Simulation summary

r²SCAN predicts that an O atom (bonded to 2 Ga and 2 Zn at 1.87 to 2.33 Å) in amorphous In-Ga-Zn oxide (In:Ga:Zn = 1:3:6) (defect-free, quenched sample 6) (remark: such values missed their lab check; a learned potential made the glass) has a ¹⁷O quadrupole coupling C_Q (eQV_zz/h) of -3.04 MHz and an EFG tensor asymmetry of 0.82.